Computed values

Zr2CN in P4/mmm was studied in DFT (PBE) (remark: doubtful: it includes the strain energy of another functional's geometry), where its energy relative to the Pmmn order equals 0.681 meV/atom.

Within rev-vdW-DF2, ordered Hf0.5Zr0.5O2 in I-42m, #121 is found to have an energy relative to the Pmmn order of -0.752 meV/atom.